[WO2(C2HO4)(C2O4)(H2O)]⁻ dissolved in water (distorted octahedral, singlet, ligand bound by 3 carboxyl O, protonated at carboxyl O; ligand, in any protonation state: oxalate) was studied in B3LYP-D4/C-PCM with no outer waters, where its shortest bond length from W to the ligand's carboxyl O equals 2.017 Å, its longest bond length from W to the ligand's carboxyl O equals 2.138 Å, its shortest bond length from W to oxo equals 1.725 Å, its longest bond length from W to oxo equals 1.734 Å and its bond length from W to water equals 2.340 Å.
Within r2SCAN+rVV10, the ligand transfer Cl* + Hdmae → dmae* + HCl (dmae = 2-dimethylaminoethoxide), which hands dmae to a top Hf atom (originally bonded to 4 O and 3 Cl) on chlorinated (-111)-oriented slab of monoclinic HfO2 with 9.2 × 10¹⁴ chlorine atoms per cm² (periodic surface cell, 1.31 nm² in area) (remark: a far lower form of the product probably exists; includes the strain of a crowded layer) is found to have a length of the new O-Hf bond in the product of 2.21 Å.
A C atom (bonded to 3 H and C, and to Ru of the surface) of intact adsorbed Mo(NtBu)2(NMe2)2 on adsorbate-free Ru(0001) (coverage 0.63 × 10¹⁴ cm⁻²) was studied in PBEsol ΔSCF on r2SCAN+rVV10 geometries (remark: its lab check passed, but had no case like this; partly dissociated, with a bond stretched by over 18%), where its core-level C 1s binding energy (from the Fermi level, calibrated to one measured line) equals 284.30 eV.
Within HSE06+D3(BJ), Mo-on-Al substitution near the interface between an amorphous Al2O3 overlayer and a MoS2 monolayer (distance to interface 1 = 5.0 Å, in a-Al2O3, O coordination number 4) (remark: one site in one model; this method missed its lab check) is found to have an isotropic Mo-95 hyperfine coupling of the atom with the most spin (charge state +2) of 103.0 MHz.
Within transition-state theory on r2SCAN+rVV10, an isolated Al adatom on Cu(111) under 3% biaxial tensile strain (remark: not checked against measurements; only a scale, as the barrier is under 3 kT) is found to have a rate per path of hopping in the easiest direction (25 °C) of 5.3e+11 s⁻¹, a rate per path of hopping in the easiest direction (100 °C) of 7.3e+11 s⁻¹, a rate per path of hopping in the easiest direction (250 °C) of 1e+12 s⁻¹ and a rate per path of hopping in the easiest direction (400 °C) of 1.3e+12 s⁻¹.
IrH(PF3)4 + NH2 → Ir(PF3)4 + NH3 (abstraction, gas phase) was studied in ωB97X-D3(BJ), where its activation entropy at 298 K and 1 bar (from separated reactants, doublet path) equals -139.8 J/(mol K) and its zero-point contribution to the activation enthalpy (from separated reactants, doublet path) equals 4.7 kJ/mol.
Cr on Al's site in wurtzite AlN (P63mc) (charge +1, spin 1, about C3v symmetry, nucleus: Al with 4 N at 1.88 to 1.93 Å, 3.13 Å from the atom with the most spin, mean of 6 alike) was studied in r2SCAN on HSE06 geometries (remark: the isotropic part lacks core polarization), where its isotropic ²⁷Al hyperfine coupling a equals 8.34 MHz and its axial ²⁷Al hyperfine coupling b (A∥ = a + 2b) equals 0.96 MHz.
Within r2SCAN, the Ni_Mo-O_i pair in Mo (Im-3m, No. 229) (108-atom host supercell) (remark: not checked against measurements; the interaction reaches far, so further shells and periodic images may matter) is found to have a binding energy (of the most stable configuration found, positive if they attract) of 1.168 eV.
Within rev-vdW-DF2, the dissociation of adsorbed SiFI3 into adsorbed SiI3 and F on Mo/Si-terminated tetragonal MoSi2(110) (remark: the saddle has no imaginary mode on a rigid slab; it probably has a faster way to split; an earlier saddle may be higher) is found to have a F-Si distance in the transition state (breaking bond) of 3.32 Å, a net Bader charge on the adsorbate in the transition state of -1.33 e and a zero-point correction to the forward barrier of -0.02 eV.
Li on Mg's site next to a vacancy of O in MgO (Fm-3m) (charge +1, atom: Mg with 5 O at 1.96 to 2.07 Å, 2.3 Å from the defect) was studied in r2SCAN ΔSCF (remark: such values missed their lab check, which had only other elements; the frozen core may make Mg's shifts 10 to 20% too large), where its core-level Mg 2p binding-energy shift (relative to the perfect crystal) equals 0.72 eV, its initial-state part of the Mg 2p shift (relative to the perfect crystal) equals 0.76 eV and its final-state (screening) part of the Mg 2p shift (relative to the perfect crystal) equals -0.04 eV.
Within r2SCAN, an O atom (bonded to 4 In at 2.16 to 2.26 Å) in amorphous 5:1:6 indium-gallium-zinc oxide (no defects, quench #6) (remark: such values missed their lab check; a learned potential made the glass) is found to have a quadrupole coupling C_Q of ¹⁷O of 1.80 MHz and a field-gradient asymmetry η of 0.89.
The 11 non-hydroxyl O atoms (those within 4 Å of the defect) at interstitial H (charge -1; as a hydroxyl; nearest metals Ga at 2.5 Å, Ga at 2.6 Å, Ga at 3.1 Å, Ga at 3.1 Å and Ga at 3.2 Å) in Ga2O3 in the amorphous phase was studied in r2SCAN (remark: not checked against measurements; a learned potential made the glass; metals trap two of the electrons; includes a lasting rearrangement of the glass; without the cell's charged background, about 0.2 eV higher per unit of positive charge), where its mean initial-state O 1s binding-energy shift (relative to the same atoms without the defect) equals -0.18 eV.
Within BEEF-vdW on rev-vdW-DF2 geometries, an ordered monolayer of the carboxylic acid C13H26O2 (R-COOH → RCOO* + ½ H2, R = dodecyl) on clean ZrN(100) surface (1-molecule cell, 4.77 molecules/nm²) (remark: not checked against measurements) is found to have a reaction energy per molecule (from the uncoated surface and the gas, negative if favourable) of -3.54 eV and a work function of the uncoated surface of 2.72 eV.
Within r2SCAN+rVV10//rev-vdW-DF2, the reaction AlI3* → AlI2* + I* on Al/Sc-terminated Al3Sc(111) precovered with 4.3 N(CH3)2 per nm² (1.16 nm² cell) (remark: the same calculation in rev-vdW-DF2 missed its lab check on clean surfaces' barriers; an adsorbed state may be short-lived; the layer rearranges into a higher form than its reference, and a lower one may exist) is found to have an activation barrier from the adsorbed reactant of 0.85 eV.
P on N's site next to interstitial Ga in wurtzite GaN (P63mc) (charge +1, C1 symmetry, local vibrational mode: the highest of 4 found about its light atoms, in a phonon gap) was studied in PBEsol at r2SCAN's lattice (remark: its lab check passed, but had no case like this), where its harmonic wavenumber equals 470 cm-1.
Cl_O in low-density a-InGaZnO4 (5.53 g/cm³) was studied in DD-PBE0 (remark: a learned potential made the glass; not checked against measurements; the sites that gave a value needn't be typical; some of the neutral vacancies are shallow in r2SCAN, and may ionise in a larger cell), where its standard deviation over sites of the Fermi level, counted upwards from the conduction band minimum, at which the ion takes two electrons and parts into a neutral O vacancy and a distant ion (charge +1) equals 0.17 eV.
Within r2SCAN, an H atom (neighbours Ga at 1.70 Å (which has 4 O), In at 1.99 Å (5 O); nearest O at 2.50 and 2.50 Å) at an O vacancy holding one H (charge -1; as H on metal; the missing O was bonded to 3 In and 1 Ga; nearest metals Ga at 1.8 Å, In at 2.2 Å, In at 2.4 Å, In at 2.7 Å and Ga at 2.8 Å) in amorphous In-Ga-O with In:Ga = 1:2 (remark: such values missed their lab check, which had only other elements; a learned potential made the glass; metals trap two of the electrons, and in HSE06 such forms are almost never as stable as charge +1; includes a lasting rearrangement of the glass) is found to have a quadrupole coupling C_Q of ²H of 0.068 MHz and a field-gradient asymmetry η of 0.07.
Within PBEsol on r2SCAN geometries, an extra Sn atom in amorphous Cu50Zr50 (relaxed from the largest voids, mean over sites) (remark: not checked against measurements; a learned potential made the glass) is found to have a solution energy (against bulk Sn) of -0.47 eV.
isolated Sb(ads) at step B (triangular microfacet) of Au(111) was studied in r2SCAN+rVV10 (remark: this method missed its lab check on barriers), where its hopping barrier on the upper terrace equals 0.134 eV, its hopping barrier along the step's foot equals 0.445 eV, its barrier for descending the step by a hop, from its upper edge equals 0.704 eV, its Ehrlich-Schwoebel barrier by a hop (descent saddle less terrace saddle) equals 0.385 eV, its barrier for descending the step by exchange, from its upper edge equals 0.224 eV and its Ehrlich-Schwoebel barrier by exchange (descent saddle less terrace saddle) equals -0.094 eV.
Interstitial Pt (Pt_i) in α-Bi2Te3 (Δμi = 0 for all elements, relative to the elemental phases) was studied in rev-vdW-DF2 with HSE06 band edges (remark: a lower state may be missing; not checked against measurements), where its formation energy with Fermi level in mid gap equals 0.84 eV and its most stable charge with Fermi level in mid gap equals 0.00 e.
The etch reaction Ni(s) + 2 HCl(g) + pyridine(g) → NiCl2(py)(g) + H2(g) (py = pyridine) of Ni (bulk) (Fm-3m) was studied in r2SCAN+rVV10, where its overall reaction energy per atom removed equals -0.39 eV.
the reactant adduct in the vapor-phase ligand-exchange step TiH2I2 + AlH3 → TiH3I + AlH2I (spin multiplicity 1) was studied in PW6B95-D3(BJ)//ωB97X-D3(BJ) (remark: not checked against measurements), where its enthalpy at 298 K relative to the separated reactants equals -191.0 kJ/mol.
Within binary-encounter-Bethe (BEB) theory on G0W0 levels//ωB97X-D3(BJ), gaseous HfMe(NMe2) (name: (dimethylamido)(methyl)hafnium) (remark: not checked against measurements; the spin-orbit correction may lower a closed shell slightly too much) is found to have a peak total electron-impact ionization cross section of 18.6 Å² and an electron energy at the peak of the ionization cross section of 64 eV.
the gas-phase reaction Al(iPr-amd)3 + H2O → Al(OH)(iPr-amd)2 + HiPr-amd (iPr-amd: N,N'-diisopropylacetamidinato) was studied in transition-state theory on ωB97M(2)//PBE0-D3(BJ) (remark: not checked against measurements; the barrier from the reactants' complex may be much higher), where its log10 of the rate per molecule in s⁻¹ under 100 Pa of the co-reactant (300 °C) equals -2.5 and its log10 of the rate per molecule in s⁻¹ under 100 Pa of the co-reactant (400 °C) equals -1.8.
The complex formed by a vacant C site and antisite Si on the C sublattice (Va_C–Si_C) in 4H-SiC (on a hexagonal C lattice site and a quasi-cubic C lattice site, respectively, total spin moment 0 μB in the 0 charge state and 1 μB in the -1 charge state) was studied in HSE06, where its mass-weighted displacement ΔQ between the charge states (0/-1) equals 1.58 amu^½ Å and its largest displacement of an atom between the charge states (0/-1) equals 0.13 Å.
Within HSE06, the complex formed by Si on the Al site and Hf on the Al site (Si_Al–Hf_Al) in theta-Al2O3 (charge -1, spin 1/2, on the Al site with 4 O at a mean 1.77 Å and the Al site with 6 O at a mean 1.93 Å, about Cs symmetry, nucleus: Al with 4 O at 1.76 to 1.81 Å, 2.98 Å from the atom with the most spin, mean of 2 alike) (remark: the isotropic part lacks core polarization) is found to have a principal ²⁷Al hyperfine value (smallest in size) of 53.6 MHz, a principal ²⁷Al hyperfine value (middle in size) of 54.5 MHz and a principal ²⁷Al hyperfine value (largest in size) of 87.8 MHz.
Within r2SCAN, N on P's site next to S on P's site in zinc-blende GaP (F-43m) (charge +1, Cs symmetry, local vibrational mode: the highest of 3) is found to have an isotope shift of the harmonic wavenumber (¹⁵N in place of ¹⁴N at the defect's N) of -15.7 cm-1.
Within r2SCAN, S at a vacancy trap site in Ta (P4_2/mnm, No. 136) (minimum-energy Ta site, vacancies in thermal equilibrium, H2S and H2 each at 1 bar, with no compound allowed to form) (remark: not checked against measurements; beyond the dilute limit, so only a formal value) is found to have a log10 of the solubility in S atoms per host atom (100 °C) of 2.5, a log10 of the solubility in S atoms per host atom (400 °C) of 0.0 and a log10 of the solubility in S atoms per host atom (800 °C) of -1.0.
Within transition-state theory on rev-vdW-DF2, one Mn atom on the otherwise adsorbate-free, distorted (100) surface of cubic TaN (remark: the same calculation in r2SCAN+rVV10 missed its lab check on barriers; a soft, vacancy-free slab, unlike the real crystal; the prefactor is assumed, and may be tenfold off) is found to have a rate per path of hopping in the second easiest direction (25 °C) of 91000 s⁻¹, a rate per path of hopping in the second easiest direction (100 °C) of 2.8e+06 s⁻¹, a rate per path of hopping in the second easiest direction (250 °C) of 1.4e+08 s⁻¹ and a rate per path of hopping in the second easiest direction (400 °C) of 1.2e+09 s⁻¹.
An O atom (bonded to 2 In and 1 Zn at 1.97 to 2.13 Å) in amorphous In-Zn-O with In:Zn = 1:3 (no defects, quench #6) was studied in HSE06 on r2SCAN geometries (remark: such values missed their lab check; a learned potential made the glass), where its quadrupole coupling C_Q of ¹⁷O equals 3.04 MHz.
An O atom (of a hydroxyl; neighbours Ga at 1.88 Å (which has 4 O), Zn at 1.94 Å (4 O); H at 0.981 Å; 0.98 Å from the defect) at interstitial H (charge +1; as a hydroxyl; nearest metals Zn at 2.3 Å, Zn at 2.3 Å, Ga at 2.4 Å, Zn at 2.5 Å and Ga at 3.0 Å) in amorphous Ga-Zn-O with Ga:Zn = 1:1 (1 eV broadening applied, energy calibrant: measured ZnO peak) was studied in LAK with a full core hole on r2SCAN geometries (remark: such values missed their lab check; a learned potential made the glass), where its onset of the O K-edge absorption (where the cross-section reaches 0.25 Mb) equals 534.07 eV, its centroid of the O K-edge absorption (over 528 to 548 eV) equals 539.65 eV, its peak energy of the O K-edge absorption (1st of 2 peaks) equals 537.6 eV and its peak energy of the O K-edge absorption (2nd of 2 peaks) equals 547.0 eV.
the gas-phase dissociative electron attachment e⁻ + Se(NEt2)(OH) → Se(NEt2)⁻ + OH was studied in B2GP-PLYP-D3(BJ)//ωB97X-D3(BJ) (remark: not checked against measurements), where its thermochemical threshold energy at 0 K equals 1.07 eV.